a-InGaZnO4 (cooling rate 3 K/ps), O atom (bonded to 1 In, 2 Ga and 1 Zn; 3.78 Å from the defect) at an O vacancy (charge +2; the missing O was bonded to 3 Ga; nearest metals Ga at 1.7 Å, Ga at 2.1 Å, Ga at 2.7 Å, Ga at 2.7 Å and In at 3.3 Å) by r2SCAN meta-GGA (remark: such values missed their lab check; a learned potential made the glass; includes a lasting rearrangement of the glass) -> ¹⁷O QCC (C_Q) -2.95 MHz, asymmetry parameter of the nuclear quadrupole interaction 0.54